Computed values

crystal; symmetry; theory; bulk elastic modulus [GPa]
Al5P2As2Sb; Imm2; GGA-PBEsol; 73